DFT results

DFT-PBE run on TiMoC (P3m1), (11-20) surface plane, 4.5 Å film finished: density of states N(E) averaged over approximately EF ± 0.2 eV = 0.867 states/eV per atom
BLYP run on ThSi2-type barium digermanide finished: density of states N(E) averaged over approximately EF ± 0.2 eV = 0.387 states/eV per atom
DFT-PBE run on ordered Hf0.5Ti0.5N (P4/mmm), (110) surface plane, 8.8 Å film finished: density of states N(E) averaged over approximately EF ± 0.2 eV = 0.499 states/eV per atom
rVV10 run on SnCuO2 (P4mm), sheet, 2 layers (remark: doubtful) finished: density of states N(E) averaged over approximately EF ± 0.2 eV = 0.280 states/eV per atom
DFT-PBEsol run on In4Te3 (R-3m), (10-11) surface, 7.4 Å film (remark: doubtful) finished: density of states N(E) averaged over approximately EF ± 0.2 eV = 0.284 states/eV per atom
PBE+D3(BJ) run on W2HfMoS4Se4 (Pm), freestanding sheet, 1 layer finished: density of states N(E) averaged over approximately EF ± 0.2 eV = 0.402 states/eV per atom
DFT-PBE run on epsilon-Ti2N (P42/mnm), (001) surface, 6.1 Å film finished: density of states N(E) averaged over approximately EF ± 0.2 eV = 1.074 states/eV per atom
DFT (r2SCAN) run on HfZr2N3 (Immm), (010) surface, 4.5 Å film (remark: doubtful) finished: density of states N(E) averaged over approximately EF ± 0.2 eV = 0.444 states/eV per atom
DFT (r2SCAN) run on NbZn3, slab model of the (111) surface, about 9 Å thick finished: density of states N(E) averaged over approximately EF ± 0.2 eV = 0.622 states/eV per atom
rev-vdW-DF2 run on elemental silver (R-3m), (0001) surface plane, 4.9 Å film (remark: doubtful) finished: density of states N(E) averaged over approximately EF ± 0.2 eV = 0.299 states/eV per atom
DFT-PBE run on LiRuGa2, slab model of the (110) surface, about 11 Å thick finished: density of states N(E) averaged over approximately EF ± 0.2 eV = 0.465 states/eV per atom
WC run on Hf2ZrC3 (P-3m1), (10-10) surface, 11.3 Å film finished: density of states N(E) averaged over approximately EF ± 0.2 eV = 0.458 states/eV per atom